First-principles data

Formula, Space group, System, Functional, Result
Sc2Se2Te, "R3m, no. 160", -1.5% biaxial strain in the (0001) plane, PBE+D3(BJ), lattice parameter a 3.822 Å; unit cell dimension c 28.60 Å; density 5.169 g/cm3; mean NN distance 2.716 Å; shortest center-to-vertex distance in the Te coordination polyhedron 2.794 Å; d_max from Te to its first coordination shell 2.794 Å
Cs3Mn2VO6, "P-1, no. 2", -, PBE+U, lattice parameter a 6.980 Å; lattice constant b 8.495 Å; unit cell dimension c 8.747 Å